Computed values

Ta4N3 (space group I4/mmm), interstitial copper atom (Cu_i), alloy with an ordered atomic arrangement by PBEsol on r2SCAN geometries (remark: not checked against measurements) => heat of solution of Cu from bulk copper 3.19 eV
ScAl3 (space group Pm-3m), zinc dopant on a scandium site (Zn_Sc) by RPBE on r2SCAN geometries (remark: not checked against measurements) => defect formation energy of dissolved Zn, chemical potentials fixed by bulk Zn and bulk Sc 2.50 eV
amorphous TiO2, one H2 molecule, at one cell's lowest site, centred 2.29 Å from the nearest atom of the undisturbed glass, closest contact H to O 2.23 Å by r2SCAN+rVV10 (remark: not checked against measurements; a learned potential made the glass) => E(host + dissolved gas) − E(host) − E(free gas) 0.17 eV, zero-point vibrational energy (ZPVE) correction to the solution energy 0.14 eV
BPSG oxide with atomic ratios B/Si = 3/14 and P/Si = 2/14 (simulation cell Si28B6P4O75), one HF molecule, energetically preferred site in one glass model, centered 2.08 Å from the nearest atom of the unperturbed network, closest approach H–O at 1.31 Å by PBE0-D3(BJ) on r2SCAN+rVV10 geometries (remark: not checked against measurements; the glass is a bond-switching model; for the intact gas, which may also react with the glass) => E(host + dissolved gas) − E(host) − E(free gas) -0.60 eV
single Ru interstitial in silicon-rich amorphous SiN:H with 13% H content, total cell charge 0, mean over cells of the lowest-energy site by PBEsol on r2SCAN geometries (remark: not checked against measurements; the glass is a bond-switching model) => heat of solution relative to bulk Ru 0.49 eV, solution energy relative to a free ruthenium atom -7.28 eV
TiSi2 (space group Fddd), interstitial fluorine atom (F_i), most stable site without zero-point energy, F next to 1 Si and 2 Ti, host Si displaced off the lattice sites, F taken from HF with release of H2 by r2SCAN (remark: not checked against measurements) => heat of solution without zero-point correction 2.66 eV
organosilicate glass (SiCOH) with 25% of its bridges as Si-CH2-Si (Si32C16O48H32 model), one CO2 molecule, energetically preferred site in one glass model, centered 2.76 Å from the nearest atom of the unperturbed network, closest approach O–H at 2.62 Å by r2SCAN on r2SCAN+rVV10 geometries (remark: not checked against measurements; the glass is a bond-switching model) => E(host + dissolved gas) − E(host) − E(free gas) -0.17 eV
densified amorphous SiO2, one Kr atom, at one cell's lowest site, centred 2.42 Å from the nearest atom of the undisturbed glass, closest contact Kr to O 2.82 Å by rev-vdW-DF2 on r2SCAN+rVV10 geometries (remark: not checked against measurements; the glass is a bond-switching model) => E(host + dissolved gas) − E(host) − E(free gas) 0.67 eV